Computed values

## gaseous Mo(dmae)⁺, quintet, cation of: (2-dimethylaminoethoxo)molybdenum
ωB97X-D3(BJ) results
zero-point vibrational energy (ZPVE): 3.992 eV

## BF3 adsorbed on bare NiAl(110), coverage 1.08 per nm², intact
rev-vdW-DF2 results
minimum B-Ni distance between adsorbate B and surface Ni: 2.08 angstrom

## wurtzite GaN in P63mc, P on N's site next to a vacancy of N, in the lowest form on its migration path
r²SCAN results
remark: a rival form or path lies close; a doubtful electronic state; not checked against measurements
defect relaxation volume in charge state +1 at E<sub>F</sub> = E<sub>VBM</sub>: 13.0 Å3
relaxation volume ΔV<sub>rel</sub> of the +1 charge state, Fermi energy at the conduction band edge: 18.8 Å3

## bare TiN(100), surface Ti atom (bonded to 5 N, and to O of the adsorbate; 0.1 Å below the adsorbate-free surface's top heavy atom) beside intact adsorbed HCOOH, coverage 0.86 per nm²
RPBE ΔSCF on r²SCAN+rVV10 geometries results
remark: its lab check passed, but had no case like this; its calibration, in a metal, may not carry over; at best metastable, as a reacted form is lower
Ti 2p3/2 BE (vs. E<sub>F</sub>, one-point calibration to experiment): 454.90 eV

## clean β-Si<sub>3</sub>N<sub>4</sub>(0001) slab, surface Si atom (bonded to 3 N; level with the adsorbate-free surface's top heavy atom) beside adsorbed atomic O, coverage 0.67 per nm²
HSE06 ΔSCF on r²SCAN+rVV10 geometries results
remark: its lab check passed, but had no case like this; the surface is metastable, as it has a lower form; a bond of the surface opens
Si 2p3/2 BE (vs. E<sub>vac</sub> of the adsorbate-free surface, one-point calibration to experiment): 106.89 eV
ΔBE(Si 2p3/2) vs. the substrate peak: 0.08 eV

## AlCl2I adsorbed on Al/Sc-terminated Al3Sc(111)
detailed balance with unit sticking on r²SCAN+rVV10//rev-vdW-DF2 results
remark: the same calculation in rev-vdW-DF2 missed its lab check on binding energies; some starts fell apart, so it may be short-lived
log10 k<sub>des</sub>(200 °C) in s⁻¹: -6.4
log10 k<sub>des</sub>(300 °C) in s⁻¹: -2.4
log10 k<sub>des</sub>(400 °C) in s⁻¹: 0.3

## ruthenium aluminide in Pm-3m, phosphorus in an interstitial position
r²SCAN results
remark: not checked against measurements; a host atom left its site as it relaxed; may not be converged with the cell's size
relative formation energy of P (most stable site = 0) under extreme Ru-rich conditions, at which a native defect forms at no energy cost: 4.49 eV
relative formation energy of P (most stable site = 0) under extreme Al-rich conditions, at which a native defect forms at no energy cost: 3.54 eV
formation energy relative to the most stable P site, at the midpoint of the chemical potential range: 4.01 eV

## InGaZnO<sub>4</sub> (amorphous, low density, 5.53 g/cm³), O atom (bonded to 1 In and 2 Ga; 2.90 Å from the defect) at an O vacancy holding one H (charge -1; as H on metal; the missing O was bonded to 2 In and 1 Zn; nearest metals Zn at 1.7 Å, In at 1.7 Å, In at 2.3 Å, Zn at 3.2 Å and In at 3.3 Å)
r²SCAN results
remark: not checked against measurements; a learned potential made the glass; metals trap two of the electrons, and in HSE06 such forms are almost never as stable as charge +1; without the cell's charged background, about 0.2 eV higher per unit of positive charge; with the core hole its sign may differ
O 1s binding energy shift in the initial-state approximation, relative to the O mean in the pristine film: 0.45 eV
initial-state oxygen 1s core-electron binding energy minus that of the same atom without the defect: -0.07 eV